{"compound": "isolated Co adatom on clean β-Si₃N₄(0001)", "method": "r²SCAN+rVV10", "remark": "the adatom is metastable, as it's lower once it enters or rearranges the surface; the surface is metastable, as it has a lower form", "shortest distance to an N atom at the most stable adsorption site [Å]": 1.93, "z_ad − z_top(clean) at the lowest-energy site [Å]": 0.16, "Bader charge at the preferred adsorption site [e]": 0.78, "magnitude of the adatom's Hirshfeld magnetic moment (spin only) at the lowest-energy site [μB]": 1.96}
{"compound": "Ga₁/h-BN monolayer (single adatom)", "method": "r²SCAN+rVV10", "shortest distance to an N atom at the most stable adsorption site [Å]": 2.72, "z_ad − z_top(clean) at the lowest-energy site [Å]": 2.78, "Bader charge at the preferred adsorption site [e]": 0.06, "magnitude of the adatom's Hirshfeld magnetic moment (spin only) at the lowest-energy site [μB]": 0.77}